Computed values

Q: What does r2SCAN-D4//ωB97X-D3(BJ) give for the gas-phase dissociative ionization e⁻ + AlHBr → AlH + Br⁺ + 2 e⁻ (remark: not checked against measurements)?
A: The thermochemical threshold at 0 K is 15.16 eV.

Q: What does PBE0-D3(BJ)//ωB97X-D3(BJ) give for the gas-phase dipolar dissociation e⁻ + Mo(C2H4)(CO)4 → Mo(C2H4)(CO)3⁻ + CO⁺ + e⁻ (remark: not checked against measurements)?
A: The thermochemical threshold at 0 K is 14.07 eV.

Task: estimate the B2GP-PLYP-D3(BJ)//ωB97X-D3(BJ) result for dissociative electron attachment to gas-phase BCl2(OSiH3) producing BCl2⁻ and SiH3O (remark: not checked against measurements).
Answer: thermochemical threshold at 0 K 5.20 eV

Task: estimate the r2SCAN-D4//ωB97X-D3(BJ) result for the gas-phase dissociative electron attachment e⁻ + AsCl2(OEt) → AsCl2⁻ + OEt (remark: not checked against measurements; a ground state's spin is unsure; a structure keeps a stray imaginary mode).
Answer: thermochemical threshold at 0 K 1.36 eV

Task: estimate the r2SCAN-D4//ωB97X-D3(BJ) result for the gas-phase ion-pair formation e⁻ + HfBr(NMe2) → Hf(NMe2)⁺ + Br⁻ + e⁻ (remark: not checked against measurements; the spin-orbit correction may lower a closed shell slightly too much).
Answer: thermochemical threshold at 0 K 7.22 eV

Q: What does r2SCAN-D4//ωB97X-D3(BJ) give for the gas-phase dissociative ionization e⁻ + Si(GeH3)(OMe)3 → Si(OMe)3⁺ + GeH3 + 2 e⁻ (remark: not checked against measurements)?
A: The thermochemical threshold at 0 K is 9.30 eV.

Task: estimate the ωB97M-V//ωB97X-D3(BJ) result for the gas-phase ion-pair formation e⁻ + GeMe → Ge⁺ + CH3⁻ + e⁻ (remark: not checked against measurements).
Answer: thermochemical threshold at 0 K 10.21 eV

Task: estimate the PBE0-D3(BJ)//ωB97X-D3(BJ) result for the gas-phase ion-pair formation e⁻ + CH2NHMe → CH2=NH⁺ + CH3⁻ + e⁻ (parent molecule: methylaminomethyl radical) (remark: not checked against measurements).
Answer: thermochemical threshold at 0 K 10.82 eV